We ran transition-state theory on RPBE//r²SCAN+rVV10 on the reaction Zn-O-H* + Ti(OMe)4 → Zn-O-Ti(OMe)3* + MeOH (next cycle's ligand exchange; following O-H* + ZnMe2 → O-ZnMe* + CH4 and then O-ZnMe* + H2O → O-Zn(OH)* + CH4; the grafted Zn is bonded to one O and one OH of the surface) on (101)-oriented alpha-cristobalite SiO2 with a silanol number of 4.9 OH/nm2 (all single silanols) (1.63 nm² cell) (remark: r2SCAN+rVV10 missed its lab check on barriers) and found that its log10 of the rate constant of crossing the barrier in s⁻¹ (from the adsorbed state, 100 °C) is 4.6, its log10 of the rate constant of crossing the barrier in s⁻¹ (from the adsorbed state, 200 °C) is 6.3, its log10 of the rate constant of crossing the barrier in s⁻¹ (from the adsorbed state, 300 °C) is 7.4 and its log10 of the rate constant of crossing the barrier in s⁻¹ (from the adsorbed state, 400 °C) is 8.2.